Computed values

trigonal ZrSn<sub>2</sub>S<sub>6</sub> (P-3m1)
functional: HSE06
calculated smallest direct gap: 2.323 eV

hexagonal TiSiC<sub>2</sub> (P6<sub>3</sub>mc), +3% biaxial strain in the (0001) plane
functional: LDA
lowest optical phonon at the zone centre (negative if imaginary): 101.8 cm⁻¹

tetragonal SrPbF<sub>4</sub> (P4/mmm), on the lattice of SrCaF4
functional: PBEsol
remark: without LO-TO splitting
highest zone-center phonon frequency: 394 cm-1

HfTi3O8 (Pmmm)
functional: MACE-MPA-0 (machine-learned potential)
formation energy: -3.29 eV/atom

tetragonal Nb<sub>2</sub>MoO<sub>6</sub> (P4<sub>2</sub>/mnm), -1.5% uniaxial strain along [001]
functional: PET-OMat-S (machine-learned potential)
remark: doubtful: it relaxed to a cell whose proportions differ from the given one's by over 8%
energy relative to the unstrained cell: 1.105 meV/atom
uniaxial stress, positive in tension: -2.022 GPa

FeSi-type ruthenium monosilicide (P2<sub>1</sub>3), +0.75% biaxial strain in the (110) plane
functional: PBE
density: 8.008 g/cm³
mean distance to the nearest neighbour: 2.396 Å
shortest distance from Ru to its first shell of neighbours: 2.389 Å
longest distance from Ru to its first shell of neighbours: 2.920 Å
strain normal to the (110) plane: -0.538 %
expt.: unstrained RuSi (cubic, T^4, P213): density = 8.3 g/cm³

tetragonal Fe<sub>3</sub>CoMnNi (P4mm)
functional: LDA
remark: doubtful
net magnetic moment: 0.53 μB/atom

Sc2TaSbN4 (P-6m2)
functional: MS2
remark: doubtful: it includes the strain energy of another functional's geometry
formation energy: -1.08 eV/atom

tetragonal SrTi<sub>2</sub>ZrO<sub>6</sub> (P4/mmm)
functional: SevenNet-l3i5 (machine-learned potential)
volume: 11.7 Å³/atom

L11 PtCu, +1% uniaxial strain along [0001]
functional: PBE
mean transverse strain: -0.252 %

tetragonal BaCdBiF (P4/nmm)
functional: PBE
remark: doubtful: the gap is so narrow that the bands may be inverted
mean electron effective mass: 0.17 m_e

tetragonal EuPb<sub>3</sub> (P4/mmm)
functional: PBEsol
net magnetic moment: 0.00 μB/atom

monoclinic Hf<sub>2</sub>Zr<sub>2</sub>S<sub>7</sub>Se (Cm)
functional: r2SCAN
mean electron effective mass: 0.33 m_e

hexagonal VTaNb<sub>2</sub>N<sub>4</sub> (P-6m2), P-6m2 order with 9% unlike pairs
functional: PET-OMat-S (machine-learned potential)
transverse speed of sound in a polycrystal: 4.729 km/s
elastic Debye temperature: 712.5 K

fcc copper
functional: PBE
density of states within about 0.2 eV of the Fermi level: 0.305 states/eV per atom
energy relative to the P63/mmc structure: -4.05 meV/atom

Ba2PCl (R-3m), +0.8% uniaxial strain along [11-20]
functional: PBEsol
energy relative to the unstrained cell: 0.271 meV/atom
uniaxial stress, positive in tension: 0.358 GPa

rhombohedral Mn<sub>2</sub>NiAuAs<sub>2</sub> (R3m), on the lattice of Mn2NiAuSb2
functional: revPBE
calculated band gap: 0.00 eV

alpha-beryllium diiodide
functional: GW (G₀W₀@PBE)
calculated band gap: 5.62 eV

WMo3C4 (Pmm2), +2.4% biaxial strain in the (001) plane
functional: SevenNet-0 (machine-learned potential)
energy relative to the unstrained cell: 20.51 meV/atom
mean in-plane stress, positive in tension: 12.35 GPa

orthorhombic La<sub>2</sub>TiO<sub>5</sub>, +2% biaxial strain in the (010) plane
functional: PBEsol
energy relative to the unstrained cell: 6.491 meV/atom
mean in-plane stress, positive in tension: 3.466 GPa

BaSrHf2O6 (Fm-3m)
functional: r2SCAN
density: 7.959 g/cm³
mean distance to the nearest neighbour: 2.239 Å

trigonal GaAl<sub>2</sub>N<sub>3</sub> (P-3m1)
functional: PET-OMat-S (machine-learned potential)
volume: 8.9 Å³/atom

tetragonal MnFe<sub>6</sub>Pt (P4/mmm), -0.5% uniaxial strain along [110]
functional: PBEsol
mean transverse strain: 0.172 %

rhombohedral RuNi<sub>4</sub>Si<sub>10</sub> (R-3m)
functional: revPBE
calculated band gap: 0.00 eV

ZrSSe, ultrathin sheet, on the lattice of PtSSe
functional: WC
remark: doubtful
electron affinity: 5.21 eV

orthorhombic Sn<sub>2</sub>SbS<sub>2</sub>I<sub>3</sub> (Cmcm), +2% biaxial strain in the (010) plane
functional: rev-vdW-DF2
longest distance from S to its first shell of neighbours: 2.871 Å
strain normal to the (010) plane: -1.597 %

CaCu5-type LaCo<sub>5</sub>, +1% biaxial strain in the (0001) plane
functional: vdW-DF2
net magnetic moment: 1.14 μB/atom
expt.: unstrained LaCo5 (CaCu5 type, P6/mmm): saturation moment per atom = 1.18 μB (4.2 K)

orthorhombic Ta<sub>3</sub>NbC<sub>4</sub> (Pmm2), +1.5% uniaxial strain along [001], other dimensions held
functional: PBE
mean distance to the nearest neighbour: 2.283 Å
shortest distance from Nb to its first shell of neighbours: 2.288 Å
longest distance from Nb to its first shell of neighbours: 2.302 Å

wurtzite indium monoantimonide, -0.75% uniaxial strain along [1-100]
functional: r2SCAN
remark: doubtful: the gap is so narrow that the bands may be crossed or inverted
calculated band gap: 0.03 eV
expt.: unstrained InSb (cubic, F-43m): band gap = 0.18 eV (300 K)

monoclinic Y<sub>2</sub>In<sub>3</sub>AlN<sub>6</sub> (Cm)
functional: WC
remark: doubtful
hole mass (harmonic mean over directions): 0.721 m_e

trigonal Ga<sub>4</sub>Se<sub>3</sub>S (P3m1)
functional: PBE0@PBE
calculated band gap: 2.57 eV

monoclinic Pb<sub>3</sub>Ti<sub>2</sub>SnO<sub>9</sub> (Cm)
functional: HSEsol
calculated smallest direct gap: 3.337 eV